DFT results

We ran DFT (LDA) on B2 nickel monoaluminide (uniaxial ε_[111] = +2%, ε⊥ = 0) and found that its lowest optical phonon at the zone centre (negative if imaginary) is 281.6 cm⁻¹.
We ran MACE-MPA-0 (machine-learned potential) on CoCu2 (C2/m) and found that its lowest optical phonon at the zone centre (negative if imaginary) is 128.8 cm⁻¹.
We ran DFT (PBEsol) on rhombohedral ZnHfO3 (R3c, no. 161) and found that its lowest optical phonon at the zone centre (negative if imaginary) is 83.91 cm⁻¹, its mean electronic relative permittivity is 4.762, its long-wavelength refractive index (mean over directions) is 2.182 and its birefringence (extraordinary less ordinary index) is -0.027.
When wurtzite cadmium sulfide (P63mc, no. 186) (sheared by +6.75% between the [0001] and [1-100] axes) is calculated with CHGNet 0.3.0 (machine-learned potential), the lowest optical phonon at the zone centre (negative if imaginary) is 38.64 cm⁻¹.
When trigonal mercuric oxide (HgO) (P3221, no. 154) is calculated with r2SCAN+D3(BJ)-ATM, the lowest optical phonon at the zone centre (negative if imaginary) is 39.14 cm⁻¹, the mean electronic relative permittivity is 5.502 and the long-wavelength refractive index (mean over directions) is 2.346. In the lab, HgO (montroydite, Pnma) shows a refractive index of 2.5 (at 589 nm).
When orthorhombic TaMo (Cmmm, no. 65) (sheared by +1.2% between the [100] and [010] axes) is calculated with EAM (force field), the lowest optical phonon at the zone centre (negative if imaginary) is 120.8 cm⁻¹.
We ran DFT (PBE) on a nanosheet of HfSSe (biaxial strain ε∥ = +2.25%) and found that its lowest optical phonon at the zone centre (negative if imaginary) is 101.8 cm⁻¹.
We ran DFT (LDA) on tiemannite (mercury selenide) (+1.2% isotropic strain within the (111) plane) and found that its lowest optical phonon at the zone centre (negative if imaginary) is 132.4 cm⁻¹.
We ran DFT (PBE) on rhombohedral TiNbN2 (R-3m, no. 166) and found that its lowest optical phonon at the zone centre (negative if imaginary) is 126.9 cm⁻¹.
When Ga2NP (P3m1) (on the lattice of Al2NP) is calculated with PET-OMAD-S (machine-learned potential), the lowest optical phonon at the zone centre (negative if imaginary) is 87.94 cm⁻¹.
We ran DFT (r2SCAN) on cubic tin nitride (Sn3N4) (I-43d, no. 220) and found that its lowest optical phonon at the zone centre (negative if imaginary) is 82.18 cm⁻¹.
When tetragonal CaCdO2 (P4/mmm, no. 123) (+3.6% isotropic strain within the (001) plane) is calculated with DFT (PBE), the lowest optical phonon at the zone centre (negative if imaginary) is 104.1 cm⁻¹.
We ran DFT (PBE) on a nanosheet of WPI (biaxial strain ε∥ = +3%) and found that its lowest optical phonon at the zone centre (negative if imaginary) is 72.36 cm⁻¹.
When orthorhombic InGaPAs (Pmm2, no. 25) (-0.5% isotropic strain within the (100) plane) is calculated with PET-MAD-S 1.6+D3(BJ) (machine-learned potential), the lowest optical phonon at the zone centre (negative if imaginary) is 73.13 cm⁻¹.
We ran PET-OMAD-S (machine-learned potential) on CsGeI2Br (Pmmm) and found that its lowest optical phonon at the zone centre (negative if imaginary) is -88.89 cm⁻¹.
We ran PET-OMat-S+D3(BJ) (machine-learned potential) on CuPt-ordered InGaP2 (R3m) (at 3 GPa) and found that its lowest optical phonon at the zone centre (negative if imaginary) is 45.95 cm⁻¹.
When orthorhombic Cr3SiO8 (Pmmm, no. 47) is calculated with PET-OMat-S (machine-learned potential), the lowest optical phonon at the zone centre (negative if imaginary) is 131.8 cm⁻¹.
We ran DFT (PBEsol) on SD-Li2PNO2 (+1% isotropic strain within the (010) plane) and found that its lowest optical phonon at the zone centre (negative if imaginary) is 193.2 cm⁻¹, its mean electronic relative permittivity is 3.017 and its long-wavelength refractive index (mean over directions) is 1.737.
We ran DFT (r2SCAN) on a nanosheet of BiSbI6 and found that its lowest optical phonon at the zone centre (negative if imaginary) is 30.20 cm⁻¹.
We ran DFT (PBEsol) on SnGe2O6 (C222) and found that its lowest optical phonon at the zone centre (negative if imaginary) is -114.7 cm⁻¹.
When ThBi2 (P4/nmm) (at 1 GPa) is calculated with DFT (PBEsol), the lowest optical phonon at the zone centre (negative if imaginary) is 41.00 cm⁻¹.
We ran DFT (PBE) on Hg4SeTe3 (P-43m) and found that its lowest optical phonon at the zone centre (negative if imaginary) is 12.79 cm⁻¹.
When orthorhombic WHfO4 (Cmmm, no. 65) is calculated with PET-OMat-S (machine-learned potential) (remark: doubtful: it relaxed to a cell whose proportions differ from the given one's by over 8%), the lowest optical phonon at the zone centre (negative if imaginary) is -387.3 cm⁻¹.
We ran DFT (r2SCAN) on tetragonal InBAs2 (P-4m2, no. 115) and found that its lowest optical phonon at the zone centre (negative if imaginary) is 83.85 cm⁻¹.